First-principles data

formula  system  theory  remark  result
two-atom system of uncharged Ru and Pd in free space  lowest electronic state found, relative to the separated-atom limit  scalar-relativistic CCSD(T)  not checked against measurements; less sure, as one determinant describes the pair poorly  interaction energy at a separation of 1.5 Å 17.05 eV; interaction energy at a separation of 1.8 Å 2.352 eV; interaction energy at a separation of 2 Å -0.886 eV; interaction energy at a separation of 2.2 Å -1.833 eV
two-atom system of uncharged Y and Te in free space  lowest electronic state found, relative to the separated-atom limit  scalar-relativistic CCSD(T)  not checked against measurements  interaction energy at a separation of 0.9 Å 384.6 eV; interaction energy at a separation of 1 Å 253.5 eV; interaction energy at a separation of 1.1 Å 172.2 eV; interaction energy at a separation of 1.2 Å 118.4 eV; interaction energy at a separation of 1.3 Å 81.52 eV; interaction energy at a separation of 1.4 Å 56.38 eV
two-atom system of uncharged Li and K in free space  lowest electronic state found, relative to the separated-atom limit  scalar-relativistic CCSD(T)  not checked against measurements  interaction energy at a separation of 1.2 Å 12.40 eV; interaction energy at a separation of 1.3 Å 8.591 eV; interaction energy at a separation of 1.4 Å 6.046 eV; interaction energy at a separation of 1.5 Å 4.334 eV; interaction energy at a separation of 1.6 Å 3.166 eV; interaction energy at a separation of 1.8 Å 1.749 eV
an isolated pair of neutral Rb and Sr atoms  lowest electronic state found, relative to the separate atoms  scalar-relativistic LDA  not checked against measurements  interaction energy at a separation of 3.5 Å 0.094 eV; interaction energy at a separation of 3.75 Å -0.101 eV; interaction energy at a separation of 4 Å -0.206 eV
an isolated pair of neutral Ni and Zn atoms  lowest electronic state found, relative to the separate atoms  scalar-relativistic ωB97M-V  not checked against measurements  interaction energy at a separation of 2 Å 0.186 eV; interaction energy at a separation of 2.2 Å -0.350 eV
two-atom system of uncharged W and Re in free space  lowest electronic state found, relative to the separated-atom limit  scalar-relativistic LDA  not checked against measurements  interaction energy at a separation of 1 Å 264.8 eV
two-atom system of uncharged Al and Nb in free space  lowest electronic state found, relative to the separated-atom limit  scalar-relativistic PBE0  not checked against measurements  interaction energy at a separation of 0.5 Å 1060.6 eV; interaction energy at a separation of 0.6 Å 591.0 eV; interaction energy at a separation of 0.7 Å 357.9 eV; interaction energy at a separation of 0.8 Å 232.2 eV; interaction energy at a separation of 0.9 Å 155.7 eV; interaction energy at a separation of 1 Å 104.4 eV
two-atom system of uncharged Zr and Sb in free space  lowest electronic state found, relative to the separated-atom limit  scalar-relativistic r2SCAN  not checked against measurements; r2SCAN's free Zr atom has a configuration that isn't the lowest in CCSD(T)  interaction energy at a separation of 1.1 Å 163.4 eV; interaction energy at a separation of 1.2 Å 110.9 eV; interaction energy at a separation of 1.3 Å 74.88 eV; interaction energy at a separation of 1.4 Å 50.45 eV; interaction energy at a separation of 1.5 Å 33.96 eV; interaction energy at a separation of 1.6 Å 22.85 eV